First-principles data

Compound; Symmetry; System; Method; γ_surf [J m-2]
Y4Ge2N; I4/mmm; (001) face, 22.6 Å thin film; GGA-PBEsol; 0.89
CaGe3; I4/mmm; (101) face, 12.6 Å thin film; r²SCAN; 0.61